Calculated properties

Calculations on a (10-10)-oriented surface of Hf3RhPd2Al3 (No. 189) (thickness t = 12.4 Å) with HSEsol yield a work function of 4.0 eV.
Calculations on a (110)-oriented film of Ti3Co2Cu (approximately 8 Å thick) with DFT (LDA) (remark: doubtful) yield a work function of 3.7 eV.
Calculations on a (001)-oriented surface of Sn3Se4 (No. 12) (thickness t = 18.6 Å) with DFT-PBEsol yield a work function of 5.0 eV.
Calculations on a (101)-oriented surface of Sr4SnP (No. 123) (thickness t = 17.4 Å) with DFT-PBEsol yield a work function of 2.0 eV.
With DFT-PBEsol, we obtain for the (100) surface of AgCu2Al4 (I4mm) (6.9 Å film) (remark: doubtful: the cell's symmetry or starting geometry may have kept it from a lower structure) a work function of 4.1 eV.
With DFT-HSE06, we obtain for a (001)-oriented surface of Ta5W6Mo (No. 71) (thickness t = 13.5 Å) a work function of 4.9 eV.
Calculations on a (101)-oriented surface of PtNi5 (No. 123) (thickness t = 12.5 Å) with DFT-PBEsol yield a work function of 4.9 eV.
With DFT (LDA), we obtain for a (010)-oriented surface of Ag2Cu3In (No. 8) (thickness t = 6.1 Å) a work function of 4.5 eV.
Calculations on a (100)-oriented surface of Sr2PtZn (No. 11) (thickness t = 5.8 Å) with DFT-HSE06 yield a work function of 3.0 eV.
Calculations on a (001)-oriented film of CoPt (~7 Å thick, outermost Pt replaced by Ni) with DFT (LDA) yield a work function of 5.1 eV.
With DFT-r2SCAN, we obtain for a (11-20)-oriented surface of CoAg2Al2 (No. 160) (thickness t = 7.0 Å) a work function of 4.3 eV.
Calculations on a (11-20)-oriented surface of TiVC2 (No. 194) (thickness t = 7.4 Å) with DFT-HSE06 (remark: doubtful: the cells may be in different spin or electronic states, so their differences needn't come from the stated change) yield a work function of 4.2 eV.
With DFT-r2SCAN, we obtain for a (11-20)-oriented surface of CeAl2Ge2 (No. 164) (thickness t = 8.5 Å) (remark: doubtful) a work function of 3.8 eV.
With DFT-PBEsol, we obtain for the (110) surface of Y4Au3Zn (P4/mmm) (10.1 Å film) a work function of 3.4 eV.
Calculations on a (100)-oriented film of CaCu9Cd2 (approximately 8 Å thick) with DFT-PBEsol yield a work function of 4.5 eV.
Calculations on a (0001)-oriented film of CoNi2 (slab thickness ca. 12 Å, Miller indices {111} referred to the underlying cubic lattice) with PBEsol+SOC yield a work function of 5.0 eV.
Calculations on a 2D sheet of Hf4ZrSTe9 (No. 8) (1-layer slab) with r2SCAN+D3(BJ) yield a work function of 4.9 eV.
With DFT-PBEsol, we obtain for the (100) surface of FeCo3Pd3 (Imm2) (4.0 Å film) a work function of 4.6 eV.
With HISS, we obtain for a (100)-oriented surface of Sr2Cu2Zn (No. 71) (thickness t = 6.3 Å) a work function of 2.7 eV.
Calculations on a (10-10)-oriented surface of ZrPd2Sb (No. 194) (thickness t = 11.5 Å) with HSE03 yield a work function of 3.8 eV.
Calculations on a (10-10)-oriented surface of Ca3Bi2Sb (No. 193) (thickness t = 21.5 Å) with SCAN+rVV10 (remark: doubtful) yield a work function of 3.9 eV.
Calculations on a (10-10)-oriented surface of MgPdGa (No. 189) (thickness t = 14.9 Å) with DFT-PBEsol yield a work function of 4.3 eV.
Calculations on an As-on-O substitution (As_O) in a sheet of GeO (12.5% As-doped) with DFT-r2SCAN (remark: doubtful) yield a work function of 4.9 eV.
Calculations on a (101)-oriented surface of V5S4 (No. 87) (thickness t = 5.9 Å) with r2SCAN+D3(BJ)-ATM yield a work function of 3.8 eV.
With r2SCAN+rVV10, we obtain for a sheet of SbSe (C2/m) (2 layers) (remark: doubtful) a work function of 4.8 eV.
Calculations on a (010)-oriented surface of Ca2AlSi (No. 38) (thickness t = 15.5 Å) with r2SCAN+D3(BJ)-ATM yield a work function of 3.4 eV.
With optPBE-vdW, we obtain for a (100)-oriented surface of Ta3Ge2 (No. 127) (thickness t = 10.2 Å) a work function of 4.6 eV.
With DFT-r2SCAN, we obtain for a (101)-oriented surface of Hf5Mn4Fe (No. 123) (thickness t = 12.2 Å) a work function of 3.7 eV.
With MS-PBEl, we obtain for a (001)-oriented surface of Ti3Pd4 (No. 139) (thickness t = 10.2 Å) a work function of 3.3 eV.
Calculations on a (0001)-oriented film of RhPd (t_film ≈ 9 Å, surface ∥ parent {0001}_hex, Ni replacing the outermost Pd) with rVV10 (remark: doubtful) yield a work function of 5.1 eV.
Calculations on the (110) surface of RhPtNi2 (P4mm) (3.8 Å film) with vdW-DF2 yield a work function of 5.2 eV.
With SG4, we obtain for a (010)-oriented surface of RuBiAs (No. 14) (thickness t = 9.7 Å) a work function of 4.3 eV.